* Ga dangling bond (backed by three N) with added F near the interface of SiO2 on the polar faces of GaN, in the GaN, 0.6 Å away from interface 1 with SiO$_2$, gallium face (0001): r2SCAN meta-GGA (remark: one site in one model; the site was built around H, so may be tight; a lower structure may be missing; an unsure charge correction; not checked against measurements) binding energy (positive if bound) relative to interstitial F 4.9 Å into the GaN (Fermi level at the VBM of GaN) 2.12 eV